crystal & space group & case & theory & nearest-neighbour Ti–P distance, charge state +1 [angstrom] & off-center displacement of Ti (charge state +1) [angstrom] & nearest-neighbour Ti–P distance, charge state 0 [angstrom] & off-center displacement of Ti (charge state 0) [angstrom] & nearest-neighbour Ti–P distance, charge state -1 [angstrom] & off-center displacement of Ti (charge state -1) [angstrom] \\
\hline
ordered In0.5Al0.5P & P-4m2 & Ti substituting for In & r²SCAN & 2.42 & 0.02 & 2.46 & 0.01 & 2.48 & 0.01 \\